Simulation summary

Task: estimate the DFT (r2SCAN) result for the (01-12) surface of Cu2Al3 (P-3m1).
Answer: work function 4.59 eV

Q: What does DFT (r2SCAN) give for C54 Si2Ti (101)?
A: The work function is 4.95 eV.
Experiment gives Si2Ti (Fddd) a work function of 3.95 eV.

Q: What does DFT (r2SCAN) give for the (131) surface of Sc5MoN6 (C2/m)?
A: The work function is 2.71 eV.

Q: What does DFT (r2SCAN) give for orthorhombic Ge2RuY3 (101) (Pnma, no. 62)?
A: The work function is 2.96 eV.

Task: estimate the DFT (r2SCAN) result for hexagonal In2P2Sr (10-10) (P63/mmc, no. 194).
Answer: work function 3.24 eV

Q: What does DFT (r2SCAN) give for orthorhombic Cd3Ho2Pt2 (131) (Cmmm, no. 65)?
A: The work function is 3.66 eV.

Task: estimate the DFT (r2SCAN) result for orthorhombic InSr3Zn (010) (Cmcm, no. 63).
Answer: work function 2.61 eV

Q: What does DFT (r2SCAN) give for tetragonal Be2Mo2Ta (100) (P4/mbm, no. 127)?
A: The work function is 4.19 eV.

Q: What does DFT (r2SCAN) give for the (011) surface of Pu2AlSi2 (Immm)?
A: The work function is 3.25 eV.

Task: estimate the DFT (r2SCAN) result for cubic Co (321) (Im-3m, no. 229).
Answer: work function 4.55 eV
Experimentally, Co (P63/mmc) has a work function of 5 eV (approximate mid-value of reported values).

Task: estimate the DFT (r2SCAN) result for tetragonal RuZr3 (110) (P4/mmm, no. 123).
Answer: work function 3.90 eV

Task: estimate the r2SCAN+rVV10 result for orthorhombic BrCrTe (001) (Pmmn, no. 59).
Answer: work function 5.83 eV

Task: estimate the r2SCAN+rVV10 result for the (0001) surface of PtAu2Sn4 (R-3m).
Answer: work function 4.20 eV

Q: What does DFT (r2SCAN) give for monoclinic Ga5Mg5Pd2 (31-3) (C2/m, no. 12)?
A: The work function is 3.80 eV.

Q: What does DFT (r2SCAN) give for orthorhombic Au4Ba3Sn4 (112) (Immm, no. 71)?
A: The work function is 3.49 eV.

Task: estimate the DFT (r2SCAN) result for orthorhombic Rh2SiZr (101) (Pnma, no. 62).
Answer: work function 3.60 eV

Q: What does DFT (r2SCAN) give for the (11-20) surface of LiBa3Os2O9 (P63/mmc)?
A: The work function is 4.44 eV.

Task: estimate the DFT (r2SCAN) result for hexagonal Hg2La (11-22) (P6/mmm, no. 191).
Answer: work function 3.29 eV

Q: What does DFT (r2SCAN) give for orthorhombic Ho2Ir2Si (112) (Immm, no. 71)?
A: The work function is 3.65 eV.

Q: What does DFT (r2SCAN) give for orthorhombic Al9Co3Y2 (110) (Cmcm, no. 63) (non-spin-polarized)?
A: The work function is 4.32 eV.

Task: estimate the DFT (r2SCAN) result for triclinic Fe2Mn13 (10-1) (P-1, no. 2).
Answer: work function 3.63 eV

Q: What does r2SCAN+rVV10 give for tetragonal LiSe5Sn4 (100) (I4/m, no. 87)?
A: The work function is 4.54 eV.

Task: estimate the DFT (r2SCAN) result for the (10-10) surface of Y6CoBi2 (P-62m) (no spin).
Answer: work function 3.07 eV

Q: What does DFT (r2SCAN) give for monoclinic Pt6Si5 (115) (P21/m, no. 11)?
A: The work function is 5.02 eV.